Task: estimate the DD-r²SCAN + one-dimensional multiphonon theory with HSE06 coupling result for interstitial H next to interstitial N in monoclinic HfO2 (P21/c) (net spin 0 μB at charge 0 and 1 μB at charge -1) (remark: a lower electronic state was found; one charge is never the lowest (negative U); the host also self-traps holes; other routes probably dominate; such values missed their lab check badly, and real capture can be far faster).
Answer: direct NMP hole capture cross section, 300 K, charge state -1 5.7e-20 cm²

Q: What does HSE06 + one-dimensional multiphonon theory give for As on N's site in β-Si3N4 (P63/m) (on the N site with 3 Si neighbours at a mean 1.74 Å, net spin 1 μB at charge -1 and 0 μB at charge -2, in a metastable form at charge -2) (remark: one charge is never the lowest (negative U); such values missed their lab check badly, and real capture can be far faster)?
A: The direct non-radiative multiphonon capture cross-section for electrons at 300 K, defect initially in charge state -1 is 4.6e-19 cm², the direct non-radiative multiphonon capture cross-section for electrons at 150 K, defect initially in charge state -1 is 1.2e-20 cm², the direct non-radiative multiphonon capture cross-section for electrons at 450 K, defect initially in charge state -1 is 3.1e-18 cm², the electron trapping coefficient at 300 K via direct multiphonon emission, trap charge state -1 prior to capture is 6.3e-12 cm³/s and the Ea of the electron capture cross section around 300 K, defect initially in charge state -1 is 0.13 eV.

Q: What does HSE06 + one-dimensional multiphonon theory give for the H–O complex (H(i)–O(i)) in InGaZnO4 (P2/m) (ordered cation arrangement, net magnetization 1 μB (q = +2), 0 μB (q = +1), local-minimum rather than ground-state structure for q = +1) (remark: the pair isn't bound at some charges; one vibration describes it poorly; such values missed their lab check badly, and real capture can be far faster)?
A: The direct NMP hole capture cross section, 300 K, charge state +1 is 4.6e-23 cm², the direct NMP hole capture cross section, 450 K, charge state +1 is 3e-21 cm², the nonradiative hole capture coefficient at 300 K, direct multiphonon emission, for a centre initially in charge state +1 is 3.7e-16 cm³/s and the thermal activation energy of σp near 300 K, hole capture by the defect in charge state +1 is 0.31 eV.

Q: What does HSE06 + one-dimensional multiphonon theory give for the Cl–vacancy complex (Cl(C)–v(C)) in 4H-SiC (both on k sites of C, spin moment 0 μB in charge state +3 and 1 μB in charge state +2, metastable in charge state +3) (remark: from an extrapolated curve; other routes probably dominate; such values missed their lab check badly, and real capture can be far faster)?
A: The direct non-radiative multiphonon capture cross-section for electrons at 300 K, defect initially in charge state +3 is 9.1e-22 cm², the direct non-radiative multiphonon capture cross-section for electrons at 150 K, defect initially in charge state +3 is 1.9e-22 cm², the direct non-radiative multiphonon capture cross-section for electrons at 450 K, defect initially in charge state +3 is 6.8e-21 cm², the electron trapping coefficient at 300 K via direct multiphonon emission, trap charge state +3 prior to capture is 1.8e-14 cm³/s and the Ea of the electron capture cross section around 300 K, defect initially in charge state +3 is 0.10 eV.